Computed values

Calculations on V4MgO8 [C2] with r²SCAN+U yield a largest spin magnetic moment in an atom-centered sphere of 1.39 μB and an energy change from the most favourable altermagnetic order to the most favourable competing order of -19 meV per magnetic atom.
With r²SCAN, we obtain for La8CoIn3 [P63mc] a largest spin magnetic moment in an atom-centered sphere of 0.91 μB, a splitting between spin-up and spin-down bands averaged over the top 1 eV of filled states of 0.011 eV, a mean spin splitting ⟨ΔEs⟩ of the empty bands (lowest 1 eV) of 0.010 eV, a largest transport spin polarization of 0.0 % and an energy change from the most favourable altermagnetic order to the most favourable competing order of 3.8 meV per magnetic atom.
With r²SCAN, we obtain for Ru3ZrBa4O12 [R-3m] a largest spin magnetic moment in an atom-centered sphere of 1.11 μB.
With r²SCAN, we obtain for Ti5CrRh4 [P4/mmm] a largest spin magnetic moment in an atom-centered sphere of 1.21 μB.